{"formula": "interstitial C near the interface of nitrided SiO2 on the polar faces of 4H-SiC", "case": "1.2 Å into the amorphous SiO2 from interface 1, the Si face, (0001), of 4H-SiC against nitrided SiO2, bonded to 1 C + 1 H at charge +2, bonded to 1 C + 1 H + 2 Si at charge -2", "xc": "HSE06 hybrid DFT", "remark": "one site in one model; the defect moves or rebonds away from this site; this method missed its lab check", "transition level above valence band of 4H-SiC (+1/0) [eV]": 0.88, "transition level below conduction band of 4H-SiC (+1/0) [eV]": 2.26, "transition level above valence band of amorphous SiO2 (+1/0) [eV]": 3.43, "transition level below conduction band of amorphous SiO2 (+1/0) [eV]": 4.04, "transition level above valence band of 4H-SiC (0/-2) [eV]": 3.12, "transition level below conduction band of 4H-SiC (0/-2) [eV]": 0.01}